Computed values

Task: estimate the SevenNet-0 (machine-learned potential) result for a 2D slab of BiTeCl (uniaxially strained by +1.6% along a shortest lattice vector).
Answer: lowest optical phonon at the zone centre (negative if imaginary) 54.49 cm⁻¹

Task: estimate the Stillinger-Weber (force field) result for CdZn3S3Te (P3m1).
Answer: lowest optical phonon at the zone centre (negative if imaginary) 53.10 cm⁻¹

Task: estimate the DFT-PBE result for a 2D slab of AsSbSTe2.
Answer: lowest optical phonon at the zone centre (negative if imaginary) 41.41 cm⁻¹

Task: estimate the DFT-r2SCAN result for orthorhombic TiSi (Cmmm).
Answer: lowest optical phonon at the zone centre (negative if imaginary) 148.0 cm⁻¹